wurtzite aluminum nitride (P6_3mc, no. 186), Y incorporated on the Al sublattice neighboring a N interstitial, charge +2, spin 1/2, about C1 symmetry, nucleus: Al with 4 N at 1.82 to 1.96 Å, 2.79 Å from the atom with the most spin / HSE / ²⁷Al quadrupolar coupling constant: 19.6 MHz / η: 0.23 / local spin population from Voronoi analysis: 0.027 electrons / integrated s spin density inside the atomic PAW sphere: 0.003 electrons / spin-up minus spin-down p occupation in the atom's PAW sphere: 0.015 electrons / Nd↑ − Nd↓ in the atom's PAW sphere: 0.008 electrons
alpha-alumina, Tc incorporated on the Al sublattice, charge -1, spin 1/2, about C3 symmetry, nucleus: Al with 6 O at 1.87 to 1.98 Å, 2.65 Å from the atom with the most spin / PBEsol on HSE06 geometries / ²⁷Al quadrupolar coupling constant: 2.27 MHz / local spin population from Voronoi analysis: 0.009 electrons